Crystal; Space group; System; Theory; Remark; Result
Lu4In2O9; C2/c; -; HSE06; -; net magnetic moment 0.0 μB/atom
CrGeNbN4; P4122; -; a learned potential, harmonic, on a structure that the potential relaxed and DFT didn't; -; "lowest optical phonon at Γ (negative if imaginary) by a learned potential -136 cm⁻¹; highest phonon at Γ without the LO shift by a learned potential 844 cm⁻¹; lowest phonon among the waves that double the cell (negative if imaginary) by a learned potential -122 cm⁻¹; most imaginary phonon (negative, or 0 if there is none) by a learned potential -136 cm⁻¹; top of the phonon spectrum by a learned potential 844 cm⁻¹"
Sc18C2O6N9H; Pmmm; -; r2SCAN; -; bulk modulus 188 GPa
LuCuZnAs2(0 1 1); Pnma; -; r2SCAN; -; ionization energy 4.1 eV
NaTa2CN2; P-3m1; (01-12) surface; r2SCAN; -; surface energy 1.1 J/m2
LuTe2; C2/m; temperature: 300; Boltzmann equation in r2SCAN; -; "mean lattice thermal conductivity at 300 K by the Boltzmann equation in r2SCAN 3.48 W/(m K); lattice thermal conductivity in r2SCAN at 300 K in the worst direction 1.54 W/(m K); ratio of the lattice thermal conductivity in r2SCAN at 300 K in the best direction to that in the worst 2.9; mean width of the phonons, as a share of their frequency, in r2SCAN at 300 K 1.5 %; share of the lattice thermal conductivity that is tunnelling between modes at 300 K by the Boltzmann equation in r2SCAN 1.72 %"
scheelite-type DyNbO4; -; -; r2SCAN; 4f moments left out; net magnetic moment 0.0 μB/atom
AlCr(BO3)2; R-3; temperature: 300, grain: 20, mass of: Al, mass: 52.0; Boltzmann equation in r2SCAN+U, with Al's mass set to 52; without scattering by spins; "mean lattice thermal conductivity at 300 K by the Boltzmann equation in r2SCAN+U, with one element's mass changed 34.85 W/(m K); lattice thermal conductivity in its best direction at 300 K by the Boltzmann equation in r2SCAN+U, with one element's mass changed 36.36 W/(m K); lattice thermal conductivity in its worst direction at 300 K by the Boltzmann equation in r2SCAN+U, with one element's mass changed 31.83 W/(m K); ratio of the best direction's lattice thermal conductivity to the worst's at 300 K by the Boltzmann equation in r2SCAN+U, with one element's mass changed 1.14; mean lattice thermal conductivity with one isotope of each element at 300 K by the Boltzmann equation in r2SCAN+U, with one element's mass changed 35.31 W/(m K); lattice thermal conductivity along a at 300 K by the Boltzmann equation in r2SCAN+U, with one element's mass changed 36.36 W/(m K)"
Lu2Sn2O7; Fd-3m; -; Boltzmann equation in r2SCAN; -; "share of the lattice thermal conductivity that is tunnelling between modes at 300 K by the Boltzmann equation in r2SCAN 25.20 %; ratio of the best direction's lattice thermal conductivity to the worst's at 300 K by the Boltzmann equation in r2SCAN 1.00; lattice thermal conductivity in r2SCAN at 300 K in the worst direction 2.30 W/(m K); mean width of the phonons, as a share of their frequency, at 300 K by the Boltzmann equation in r2SCAN 5.55 %; mean lattice thermal conductivity at 300 K by the Boltzmann equation in r2SCAN 2.33 W/(m K)"
pyrochlore La2Hf2O7; Fd-3m; temperature: 300; r2SCAN; -; lattice thermal conductivity along c at 300 K by the Boltzmann equation in r2SCAN 3.01 W/(m K)
InGaS2(1 0 2); Pnma; -; r2SCAN+rVV10; -; surface energy 0.7 J/m2
HfZrCu2; P4mm; -; r2SCAN; -; formation energy -0.1 eV/atom
ZrSn3O8; Pmmm; -; r2SCAN; -; "density 6.47 g/cm³; energy above competing phases 22 meV/atom; cohesive energy 5.50 eV/atom"
Ca2Ti3N5; R-3m; -; r2SCAN; -; volume 11 Å³/atom
NaAlSn5; P1; -; HSE06; -; theoretical band gap 0.8 eV
RhTa13O34; P1; -; r2SCAN+rVV10; -; volume 12 Å³/atom